First-principles data

Calculations on Zn3P2S8 in P-3m1 with r2SCAN meta-GGA yield a Bader volume averaged over Zn sites of 11.3 Å³, a Bader volume averaged over P sites of 10.3 Å³ and a Bader volume averaged over S sites of 27.8 Å³.
Calculations on TiV6Al2 in C2/m with r2SCAN meta-GGA yield a Bader volume averaged over Ti sites of 11.7 Å³, a Bader volume averaged over V sites of 14.5 Å³ and a Bader volume averaged over Al sites of 16.1 Å³.
With r²SCAN+rVV10, we obtain for CsNa2Te2 in P21/m a Bader volume averaged over Cs sites of 42.6 Å³, a Bader volume averaged over Na sites of 11.2 Å³ and a Bader volume averaged over Te sites of 59.9 Å³.
Calculations on FSe2 in P1 with r²SCAN+rVV10 yield a Bader volume averaged over Se sites of 23.3 Å³ and a Bader volume averaged over F sites of 14.6 Å³.
With r²SCAN+rVV10, we obtain for AcTe4Tl5 in C2/m a Bader volume averaged over Tl sites of 31.4 Å³, a Bader volume averaged over Ac sites of 27.8 Å³ and a Bader volume averaged over Te sites of 43.8 Å³.
With r²SCAN+U+rVV10, we obtain for Mn(H2PO4)2·4H2O in P-1 a Bader volume averaged over Mn sites of 10.0 Å³, a Bader volume averaged over H sites of 1.6 Å³, a Bader volume averaged over P sites of 2.8 Å³ and a Bader volume averaged over O sites of 16.9 Å³.
With r2SCAN meta-GGA, we obtain for MnNbNi in Imma a Bader volume averaged over Nb sites of 15.3 Å³, a Bader volume averaged over Mn sites of 12.3 Å³ and a Bader volume averaged over Ni sites of 13.4 Å³.
With r²SCAN+rVV10, we obtain for Rb2AuVSe4 in Fddd a Bader volume averaged over Rb sites of 28.0 Å³, a Bader volume averaged over Au sites of 26.0 Å³, a Bader volume averaged over V sites of 10.5 Å³ and a Bader volume averaged over Se sites of 36.2 Å³.
With r2SCAN meta-GGA, we obtain for Al5HfTi2 in I4/mmm a Bader volume averaged over Hf sites of 17.1 Å³, a Bader volume averaged over Ti sites of 12.9 Å³ and a Bader volume averaged over Al sites of 17.7 Å³.
With r²SCAN+U, we obtain for Li6NpO6Rb in R-3m a Bader volume averaged over Rb sites of 22.4 Å³, a Bader volume averaged over Li sites of 3.0 Å³, a Bader volume averaged over Np sites of 15.2 Å³ and a Bader volume averaged over O sites of 16.6 Å³.
With r2SCAN meta-GGA, we obtain for ScCu8 in I4/mmm a Bader volume averaged over Sc sites of 9.8 Å³ and a Bader volume averaged over Cu sites of 12.9 Å³.
Calculations on CoF6Rh in C2 with r²SCAN+U yield a Bader volume averaged over Co sites of 8.8 Å³, a Bader volume averaged over Rh sites of 10.5 Å³ and a Bader volume averaged over F sites of 12.5 Å³.
With r²SCAN+rVV10, we obtain for K4MgCl6 in R-3c a Bader volume averaged over K sites of 20.8 Å³, a Bader volume averaged over Mg sites of 5.5 Å³ and a Bader volume averaged over Cl sites of 33.8 Å³.
With r2SCAN meta-GGA, we obtain for MoRu2V8 in C2/m a Bader volume averaged over V sites of 11.4 Å³, a Bader volume averaged over Mo sites of 18.0 Å³ and a Bader volume averaged over Ru sites of 19.0 Å³.
With r2SCAN meta-GGA, we obtain for Lu3O7Ta in Pnma a Bader volume averaged over Lu sites of 12.1 Å³, a Bader volume averaged over Ta sites of 8.7 Å³ and a Bader volume averaged over O sites of 13.5 Å³.
Calculations on C4Ti3W in R-3m with r2SCAN meta-GGA yield a Bader volume averaged over Ti sites of 7.8 Å³, a Bader volume averaged over W sites of 11.0 Å³ and a Bader volume averaged over C sites of 11.8 Å³.
Calculations on CrFeRh2 in I-4m2 with r2SCAN meta-GGA yield a Bader volume averaged over Cr sites of 10.3 Å³, a Bader volume averaged over Fe sites of 11.1 Å³ and a Bader volume averaged over Rh sites of 16.2 Å³.
With r2SCAN meta-GGA, we obtain for CaDyH6Re in F-43m a Bader volume averaged over Ca sites of 12.4 Å³, a Bader volume averaged over Dy sites of 15.9 Å³, a Bader volume averaged over Re sites of 18.1 Å³ and a Bader volume averaged over H sites of 7.5 Å³.
With r2SCAN meta-GGA, we obtain for AsCaRh6Sb3 in P-6m2 a Bader volume averaged over Ca sites of 13.2 Å³, a Bader volume averaged over Rh sites of 17.4 Å³, a Bader volume averaged over Sb sites of 19.9 Å³ and a Bader volume averaged over As sites of 13.7 Å³.
With r2SCAN meta-GGA, we obtain for Hg3Li in P63/mmc a Bader volume averaged over Li sites of 4.1 Å³ and a Bader volume averaged over Hg sites of 27.3 Å³.
With r²SCAN+rVV10, we obtain for BiGeLa4S2 in P2/m a Bader volume averaged over La sites of 23.8 Å³, a Bader volume averaged over Ge sites of 36.9 Å³, a Bader volume averaged over Bi sites of 42.1 Å³ and a Bader volume averaged over S sites of 30.7 Å³.
With r²SCAN+rVV10, we obtain for Ga2I6LiTl3 in C2/m a Bader volume averaged over Li sites of 4.5 Å³, a Bader volume averaged over Tl sites of 33.3 Å³, a Bader volume averaged over Ga sites of 24.5 Å³ and a Bader volume averaged over I sites of 47.6 Å³.
With r²SCAN+rVV10, we obtain for Cl6Na2Re in R-3 a Bader volume averaged over Na sites of 9.4 Å³, a Bader volume averaged over Re sites of 13.4 Å³ and a Bader volume averaged over Cl sites of 30.5 Å³.
Calculations on C2H5Cu2N5O5S in P21/c with r²SCAN+rVV10 yield a Bader volume averaged over Cu sites of 10.0 Å³, a Bader volume averaged over C sites of 4.9 Å³, a Bader volume averaged over O sites of 15.2 Å³, a Bader volume averaged over N sites of 12.4 Å³, a Bader volume averaged over H sites of 3.0 Å³ and a Bader volume averaged over S sites of 3.6 Å³.